Computed values

AuAgPb$_{4}$ [P4/mmm, tetragonal] by DFT-PBEsol => mass per unit volume 11.44 g cm⁻³, ⟨d$_{NN}$⟩ 2.985 angstrom, lattice parameter along the a axis 4.885 angstrom, lattice parameter c 6.894 angstrom, mean bond length between the Pb site and its 10 nearest neighbours 3.267 angstrom
Cu$_{2}$SiS$_{2}$Se [Imm2, orthorhombic] by DFT-PBEsol => volume 18 Å^3/atom
K$_{4}$HgSb$_{2}$ [R$\bar{3}$m, rhombohedral] by PET-OMAD-S+D3(BJ) (machine-learned potential) (remark: without LO-TO splitting) => highest phonon wavenumber at q = 0 (without LO–TO splitting) 199 cm⁻¹
wurtzite MgTe [P63mc], at 3 GPa by DFT-PBEsol (remark: without LO-TO splitting) => highest phonon wavenumber at q = 0 (without LO–TO splitting) 285 cm⁻¹
CrLi$_{8}$ [I4/mmm, tetragonal], at the lattice parameters of CrAu$_{8}$ by DFT-r2SCAN => net magnetic moment μ 0.5 μB per atom
ScLiS2 [R-3m] by r²SCAN+D3(BJ) (remark: doubtful: it includes the strain energy of another functional's geometry) => ΔE$_{f}$ -1.9 eV atom⁻¹
Sc2AlN3 [P-3m1], -1.5% biaxial strain in the (0001) plane, other dimensions held by GW (G₀W₀@HSE06) => calculated E$_{gap}$ 1.7 eV
CsLiZnF$_{6}$ [P312, trigonal] by r²SCAN+D3(BJ)-ATM => ΔE$_{f}$ -2.2 eV atom⁻¹